DFT results

[EAM (force field)] Fe2Pt3Ni3 in Pmm2, ε_biax = +1.6% in the (001) plane: strain energy E_s = 4.806 meV/atom, half-trace of the in-plane stress tensor (compression negative) = 3.920 GPa
[GFN1-xTB (tight binding)] Ti2CN in R-3m, uniaxial [1-100] strain of -2.4%: strain energy E_s = 5.463 meV/atom, uniaxial tensile stress (negative in compression) = -7.978 GPa
[GFN1-xTB (tight binding)] Ga6P5As in P3m1, +2.25% shear strain between [0001] and [1-100]: strain energy E_s = 1.105 meV/atom, τ = 0.695 GPa
[PET-OMat-S (machine-learned potential)] LiGeTaO5 in C2/c, uniaxial [010] strain of +2.4%: strain energy E_s = 3.361 meV/atom, uniaxial tensile stress (negative in compression) = 3.415 GPa
[PET-OMat-S (machine-learned potential)] hafnon (HfSiO4), [100], [001] shear strain component = +2.25%: strain energy E_s = 1.920 meV/atom, τ = 2.457 GPa
[Tersoff (force field)] SiGe in P3m1, ε_biax = -3% in the (11-20) plane: strain energy E_s = 24.09 meV/atom, half-trace of the in-plane stress tensor (compression negative) = -6.289 GPa
[DFT-PBE] orthorhombic Bi2SiO5 in Cmc21, [001], [100] shear strain component = +1.2%: strain energy E_s = 0.273 meV/atom, τ = 0.497 GPa
[PBE+D3(BJ)] TiZrS4 in P3m1, uniaxial [11-20] strain of -1.5%: strain energy E_s = 2.080 meV/atom, uniaxial tensile stress (negative in compression) = -2.075 GPa
[SevenNet-0+D3(BJ) (machine-learned potential)] GeSi5N8 in Pm, ε_biax = -0.8% in the (001) plane: strain energy E_s = 1.833 meV/atom, half-trace of the in-plane stress tensor (compression negative) = -3.425 GPa
[DFT (r2SCAN)] ZrS2, nanosheet, biaxial strain ε_∥ = -1.5%: strain energy E_s = 5.797 meV/atom, average in-plane stress (tensile positive) = -1.565 N/m
[SevenNet-0+D3(BJ) (machine-learned potential)] MgCd2HgTe4 in Pm, -2.25% uniaxial strain along [010]: strain energy E_s = 1.318 meV/atom, uniaxial tensile stress (negative in compression) = -0.486 GPa
[PET-OMat-S+D3(BJ) (machine-learned potential)] Hf3ZrSe8 in C2/m, ε_biax = -1% in the (100) plane: strain energy E_s = 2.188 meV/atom, half-trace of the in-plane stress tensor (compression negative) = -1.437 GPa
[PET-OMat-S (machine-learned potential)] rock-salt NbC, -2.4% equibiaxial strain in (001), other strain components zero: strain energy E_s = 32.77 meV/atom, half-trace of the in-plane stress tensor (compression negative) = -20.87 GPa
[rSCAN] InAlBi2 in P-4m2, +2.4% biaxial strain in the (001) plane, other dimensions held: strain energy E_s = 10.37 meV/atom, half-trace of the in-plane stress tensor (compression negative) = 1.865 GPa
[DFT (LDA)] CdSn3S2Se2 in R-3m, +1% biaxial strain in the (0001) plane, other dimensions held: strain energy E_s = 1.314 meV/atom, half-trace of the in-plane stress tensor (compression negative) = 1.473 GPa
[PET-OMat-S (machine-learned potential)] CdZnO2 in Pmc21, +1.5% biaxial strain in the (010) plane: strain energy E_s = 2.358 meV/atom, half-trace of the in-plane stress tensor (compression negative) = 1.773 GPa
[DFT-PBEsol] GaAlN2 in P3m1, +1% biaxial strain in the (0001) plane: strain energy E_s = 2.772 meV/atom, half-trace of the in-plane stress tensor (compression negative) = 4.270 GPa
[DFT (r2SCAN)] YAlO3 in Imma, uniaxial [100] strain of -1.5%: strain energy E_s = 2.788 meV/atom, uniaxial tensile stress (negative in compression) = -5.641 GPa
[MACE-MPA-0 (machine-learned potential)] CrWVO6 in P-421m, ε_biax = +2.4% in the (001) plane: strain energy E_s = 11.40 meV/atom, half-trace of the in-plane stress tensor (compression negative) = 6.622 GPa
[DFT-PBEsol] K2Si4O9 in P-1, uniaxial [100] strain of -2.4%: strain energy E_s = 2.003 meV/atom, uniaxial tensile stress (negative in compression) = -1.410 GPa
[DFT-PBEsol] Co2AgCu in P2/m, ε_biax = +2.25% in the (001) plane (remark: doubtful): strain energy E_s = 13.51 meV/atom
[DFT-PBEsol] Sc2AlN3 in P-3m1, +1.6% strain along the [0001] axis, no transverse cell relaxation: strain energy E_s = 3.739 meV/atom, uniaxial tensile stress (negative in compression) = 7.576 GPa
[DFT-PBE] KYS2 in R-3m, uniaxial [1-100] strain of +1.5%: strain energy E_s = 1.340 meV/atom, uniaxial tensile stress (negative in compression) = 1.143 GPa
[PET-OMat-S (machine-learned potential)] rock-salt SiC in Fm-3m, +3% biaxial strain in the (001) plane, other dimensions held: strain energy E_s = 25.36 meV/atom, half-trace of the in-plane stress tensor (compression negative) = 13.66 GPa